Computed values

Crystal & Space group & Case & Functional & Remark & Result \\
\hline
bare Pt(111) & - & Si atom (in C2H6Si; bonded to 2 C, and to 2 Pt of the surface) of the adsorbed product of the step SiMe3* → SiMe2* + Me* (earlier: SiMe3(NMe2) dissociates at its bond to NMe2), coverage 0.94 per nm² & PBEsol ΔSCF on r2SCAN+rVV10 geometries & its lab check passed, but had no case like this; the program warned about the relaxation's electronic state; the product may have lower forms & core-level Si 2p3/2 binding energy (from the Fermi level, calibrated to one measured line) 99.55 eV \\
*CH$_{3}$CCHC → *CH$_{2}$CCHC + *H on Ni$_{2}$Al$_{3}$(10$\bar{1}$1) (Al-terminated) & - & - & harmonic transition-state theory on rev-vdW-DF2 & this method missed its lab check on barriers & log10 of the forward rate constant in s⁻¹ (200 °C) 2.7; log10 of the forward rate constant in s⁻¹ (300 °C) 4.4; log10 of the forward rate constant in s⁻¹ (400 °C) 5.6; log10 of the backward rate constant in s⁻¹ (300 °C, per site at unit coverages) 5.3 \\
the reaction Ni(EtCp)2(g) + 28 H2O(g) → Ni(s) + 14 CO2(g) + 37 H2(g) & - & - & RPBE//rev-vdW-DF2 & this method missed its lab check, putting depositions too far uphill & electronic reaction energy 11.26 eV; reaction free energy with each gas at 1 bar (200 °C) -6.28 eV; reaction free energy with each gas at 1 bar (300 °C) -8.57 eV; reaction free energy with each gas at 1 bar (400 °C) -10.97 eV \\
the aqueous cleavage of the Si-Ge bond of Si(GeH3)(OH)2-GeH3 (a cluster model of SiGe) by OH⁻ & - & 2 further explicit waters, etchant at 1 mol/L, associative path & LC-ωPBE-D3(BJ)/SMD//B3LYP-D4 & this method missed its lab check; ωB97M-V's barriers for Ge and SiGe are far above those from measured etch rates & Gibbs energy barrier at 25 °C (largest rise from the reactants or any minimum reached first) 53.5 kJ/mol; log10 of the Eyring rate per bond in s⁻¹ (25 °C, 1 mol/L of etchant) 3.4 \\
Zr-O bond scission in Zr(OH)$_{3}$-OSi(OH)$_{3}$ (Zr silicate cluster model) by aqueous HF in the presence of H$_{3}$O⁺ & - & pathway with the new ligand coordinating to the metal first, 3 additional explicit waters, preformed etchant complex at 1 mol/L & LC-ωPBE-D3(BJ)/SMD//B3LYP-D4 & this method missed its lab check; includes the metal's uptake of water; the metal may hold too few waters; forms with a further bridge, which can be much lower, were left out & Gibbs energy of the second transition state relative to the separated reactants (3 H transfers, 25 °C) -82.2 kJ/mol; Gibbs energy of the third transition state relative to the separated reactants (Zr-O breaks, 25 °C) -56.4 kJ/mol \\
oxidation of the Si-Ge linkage of the cluster SiH(GeH$_{3}$)$_{2}$-GeH$_{3}$, modelling SiGe, by aqueous CH₃COOOH in the presence of HF & - & 3 extra waters included explicitly, relative to the preassociated etchant at 1 M, single-step oxidation path & LC-ωPBE-D3(BJ)/SMD//B3LYP-D4 & this method missed its lab check; the change with temperature is unreliable; ωB97M-V's barriers for Ge and SiGe are far above those from measured etch rates & log10 of the Eyring rate per bond in s⁻¹ (80 °C, 1 mol/L of preassociated etchant) -9.7 \\
zincblende InP & - & In$_{\mathrm{P}}$ defect, charge 0, spin 1, about C3v symmetry, nucleus: In with 3 P at 2.53 to 2.56 Å and 1 In at 2.79 Å, 2.79 Å from the atom with the most spin, mean of 3 alike & DD-PBE0 on HSE06 geometries & the isotropic part lacks core polarization & isotropic ¹¹⁵In hyperfine coupling a 277 MHz; axial ¹¹⁵In hyperfine coupling b (A∥ = a + 2b) 44.7 MHz \\
HfZrO$_{4}$ & No. 7 & (H$_{\mathrm{i}}$ + Y$_{\mathrm{Hf}}$) complex, polar orthorhombic phase, Hf and Zr in alternate (001) planes, charge -1, spin 1/2, about C1 symmetry, nucleus: Zr with 7 O at 2.10 to 2.30 Å and 1 H at 2.57 Å, with the most spin & HSE06 hybrid DFT & not checked against measurements; this charge is never the stable one & quadrupole coupling eQVzz/h of ⁹¹Zr 32.1 MHz; field-gradient asymmetry η 0.45 \\
gas-phase dissociative ionization e⁻ + PtMe3(NH2) → PtMe3⁺ + NH2 + 2 e⁻ & - & - & ωB97M-V//ωB97X-D3(BJ) & not checked against measurements & thermochemical threshold energy at 0 K 9.12 eV \\
unpassivated (001) face of β-Mo$_{2}$N & - & ordered monolayer of the carboxylic acid C7H6O2 (R-COOH → RCOO* + ½ H2, R = phenyl), grafting density 3.69 molecules/nm², 2 per simulation cell & r2SCAN+rVV10 on rev-vdW-DF2 geometries & not checked against measurements; r2SCAN+rVV10's magnetism here may be an artefact; the uncoated surface has a lower, rebuilt form & reaction energy per molecule (from the uncoated surface and the gas, negative if favourable) -2.95 eV \\
P-doped silica glass (PSG, atomic P/Si = 1/8, Si$_{32}$P$_{4}$O$_{74}$ supercell) & - & reaction P=O + H2 → P(H)-OH of one molecule with one P=O bond, at one 1.45 Å P=O bond of the attacked PO4 unit, selected for low transition-state energy, the doubly bonded O bound to 1 P & PBE0-D3(BJ) on r2SCAN+rVV10 geometries & the glass is a bond-switching model & calculated gap of the cell at Γ (before the molecule comes) 7.51 eV; calculated gap of the cell at Γ (with the molecule beside it, before it reacts) 7.56 eV; calculated gap of the cell at Γ (in the product) 7.58 eV \\
bare Al(111) & - & band of the symmetric Mo-C stretch of C bonded to Mo and O (one mode per cell) at the reacting site after the step Mo(CO)6 → Mo(CO)5* + CO*, 1.1 nm² cell & rev-vdW-DF2 & not checked against measurements; the product may have lower forms & infrared intensity (per cell, field normal to the surface) 1.9 km/mol \\
diamond(100)-(2×1), with one H on each dimer atom, after adsorbing 7.9 O per nm² & - & removal of one surface atom as CO(g), 1.01 nm² cell & r2SCAN+rVV10 & not checked against measurements; an upper bound & removal energy (at the easiest site found, with any ligands taken from the surface) 4.42 eV \\
α-cristobalite SiO2(101) with 4.9 single silanols per nm² & - & etch step (*NH)SiF2(CH3) + HF(g) + NH3(g) → *NH2 + NH3(g) + SiF3(CH3)(g) (HF breaking the last Si-N back bond, with NH3 as the proton's relay), 1.63 nm² cell & transition-state theory on rev-vdW-DF2//r2SCAN+rVV10 & r2SCAN+rVV10 missed its lab check on barriers; a lower path may exist; a proton is already shared or passed in the adsorbed state; the products lie above the transition state & log10 of the rate constant of crossing the barrier in s⁻¹ (from the adsorbed state, 25 °C) 3.8; log10 of the rate constant of crossing the barrier in s⁻¹ (from the adsorbed state, 250 °C) 8.0; log10 of the rate constant of crossing the barrier in s⁻¹ (from the adsorbed state, 600 °C) 10.2 \\
OH-terminated amorphous Ta$_{2}$O$_{5}$ (4.7 OH nm⁻²) & - & Al atom (in AlCl; bonded to Cl, and to 3 O of the surface) of the adsorbed product of the step O-H* + O-AlMeCl* → (O)2AlCl* + CH4 (earlier: AlMe2Cl monomer binds at O-H and loses Me as CH4), coverage = 0.79/nm2 & PBEsol ΔSCF on r2SCAN+rVV10 geometries & not checked against measurements; one small patch, and a learned potential made the glass; the surface is metastable, as it has a lower form; the product may have lower forms & core-level Al 2p3/2 binding-energy shift (relative to Al bonded to 2 C and Cl in gaseous AlMe2Cl) -1.34 eV \\
amorphous mixed oxide of indium, gallium and zinc in the atomic proportions 2:3:1 & - & O atom (bonded to 2 In and 2 Zn; 2.98 Å from the defect) at interstitial H (charge +1; as a hydroxyl; nearest metals Ga at 2.6 Å, In at 2.7 Å, In at 2.7 Å, Zn at 3.2 Å and Ga at 3.2 Å) & r2SCAN meta-GGA & such values missed their lab check; a learned potential made the glass; includes a lasting rearrangement of the glass & quadrupole coupling C_Q of ¹⁷O -1.78 MHz; field-gradient asymmetry η 0.49 \\
3C-SiC & F-43m & interstitial H, net spin 1 μB at charge 0 and 0 μB at charge -1, in a metastable form at charge 0 & HSE06 hybrid DFT & one charge is never the lowest (negative U) & transition level above valence band (0/-1) 1.03 eV; transition level below conduction band (0/-1) 1.19 eV \\
Ge–Ge bond oxidation in GeH(OH)$_{2}$-GeH$_{3}$ (a germanium cluster model) by H$_{2}$SO$_{5}$ in aqueous solution & - & 1 mol dm⁻³ preassociated etchant, 3 further water molecules treated explicitly, oxidation in more than one elementary step & PBE0-D3(BJ)/SMD//B3LYP-D4 & this method missed its lab check & Gibbs energy of the reactant complex relative to the separated reactants (25 °C) 6.5 kJ/mol; Gibbs energy of the first transition state relative to the separated reactants (Ge-O forms, 25 °C) 35.7 kJ/mol; Gibbs energy of the first intermediate relative to the separated reactants (adduct, 25 °C) 26.4 kJ/mol; Gibbs energy of the second transition state relative to the separated reactants (H transfer, 25 °C) 28.9 kJ/mol; Gibbs energy of the second intermediate relative to the separated reactants (adduct, 25 °C) 23.9 kJ/mol; Gibbs energy of the third transition state relative to the separated reactants (2 Ge-O bonds form, Ge-Ge breaks and O-O breaks, 25 °C) 77.3 kJ/mol \\
substrate-free ZrO$_{2}$ film 6 cation layers thick, cut parallel to the (101) plane of the tetragonal P42/nmc crystal & - & indexed on a 3.6 × 3.6 × 5.2 Å cell, 1×2 cell, bare, 2 Al for Zr and 1 O vacancy per 91 Å² cell, dopants in the middle layers & r2SCAN+rVV10 & not checked against measurements & mean change on doping in the bond vectors of cation layer 1 (counted from the surface, mean of both faces) 0.14 Å; mean change on doping in the bond vectors of cation layer 2 (counted from the surface, mean of both faces) 0.17 Å; mean change on doping in the bond vectors of cation layer 3 (counted from the surface, mean of both faces) 0.24 Å \\
the reaction SiHCl2* → SiHCl* + Cl* on Si-terminated tetragonal MoSi2(112) & - & - & RPBE//rev-vdW-DF2 & no saddle, as the path falls straight to the products & energy of the proposed path's top above the adsorbed reactant 0.48 eV \\
amorphous mixed oxide of indium, gallium and zinc in the atomic proportions 2:1:1 & - & O atom (bonded to 2 In, 1 Ga and 1 Zn; 3.27 Å from the defect) at interstitial H (charge -1; as H on metal; nearest metals In at 1.8 Å, In at 2.7 Å, Zn at 2.8 Å, Zn at 2.9 Å and Zn at 3.5 Å) & r2SCAN meta-GGA & not checked against measurements; a learned potential made the glass; usually not the lowest form at this charge; without the cell's charged background, about 0.2 eV higher per unit of positive charge; with the core hole its sign may differ & initial-state O 1s binding-energy shift (relative to its element's mean in the defect-free film) -0.01 eV; initial-state O 1s binding-energy shift (relative to the same atom without the defect) -0.03 eV \\
Ir & No. 225 & cleavage through a sheet of Os on Ir sites in the (111) plane, 1 Os per 4 primitive in-plane unit cells (planar density 3.91 × 10¹⁴ cm⁻²), electrically neutral cell, fracture plane between layers initially 2.22 Å apart & r2SCAN meta-GGA & not checked against measurements & relaxed work of separation (both faces together) 5.21 J/m² \\
amorphous In-Zn oxide (In:Zn = 5:1) & - & O atom (bonded to 4 In; 3.18 Å from the defect) at an O vacancy (charge +2; the missing O was bonded to 3 In; nearest metals In at 2.3 Å, In at 2.5 Å, In at 3.0 Å, In at 3.6 Å and In at 3.7 Å) & r2SCAN meta-GGA & such values missed their lab check; a learned potential made the glass; includes a lasting rearrangement of the glass & quadrupole coupling C_Q of ¹⁷O 3.46 MHz; field-gradient asymmetry η 0.83 \\
N2 adsorbed on Si-terminated tetragonal WSi2(112) precovered with 14.5 Si per nm² & - & 1.24 nm² cell & rev-vdW-DF2 & the surface itself rearranges; the layer rearranges into a lower form than its reference; an adsorbed state may be short-lived; the search may have missed a lower arrangement of the layer & N-N bond length within the adsorbate 1.10 Å \\